DFT results

According to r2SCAN, amorphous Fe80P20 (remark: a learned potential made the glass) has a density of 7.11 g/cm³.

According to r2SCAN, melt-quenched amorphous 61ZnO-39SnO₂ (mol%) (remark: a learned potential made the glass) has a static dielectric constant of 13.934.

According to HSE06, a Sc dopant on a Hf site (Sc_Hf) in melt-quenched amorphous Hf₃₃.₃₃O₆₆.₆₇ (site-averaged) (remark: this method missed its lab check; a learned potential made the glass; only 2 of 6 sites gave a value) has a vertical level above valence band (charge -1 to 0) of 0.00 eV and a vertical level below conduction band (charge -1 to 0) of 5.67 eV.

According to r2SCAN+rVV10, amorphous Al75Si25 oxynitride with 50% N (remark: a learned potential made the glass) has a Cahill-Pohl minimum thermal conductivity at 300 K of 1.5 W/(m K), a Cahill-Pohl minimum thermal conductivity at high temperature of 2.1 W/(m K), a longitudinal speed of sound of 8.87 km/s and a transverse speed of sound of 4.99 km/s.